The band of the Si-O stretch of O bonded to Hf and Si (mixed with the Hf-O stretch of O bonded to Hf and Si; one mode per cell) at the reacting site before the step O-HfCl2(OH)* + H2O → O-HfCl(OH)2* + HCl (earlier: HfCl4 binds at O-H and loses Cl as HCl, then H2O replaces the grafted group's Cl with OH, releasing HCl) on α-cristobalite SiO2(101) with a single-silanol density of 4.9 nm⁻² (A_cell = 1.6 nm²) was studied in PBEsol (remark: not checked against measurements), where its integrated IR absorption intensity per cell, polarised along the surface normal equals 7.7 km/mol.